ordered Mg₀.₅Cd₀.₅Te₀.₇₅Se₀.₂₅ [C2] was studied in MACE-MPA-0 (machine-learned potential), where its cell volume per atom equals 33.7 Å3/atom. BaIr₄Si₄ [I4/m] was studied in DFT-LDA (remark: doubtful: it includes the strain energy of another functional's geometry), where its ΔE_f equals -0.77 eV atom⁻¹. Within r²SCAN, B₂PAs(1 1 0) [I-42d] (8.2 Å film) is found to have an IP of 5.68 eV. Within r²SCAN, Mn₄Co₃ [R-3] is found to have a DOS near E_F (about ±0.4 eV) of 0.795 states/eV per atom, a spin polarization near the Fermi level of 56.95 % and a maximum atom-resolved spin moment of 3.634 μ_B.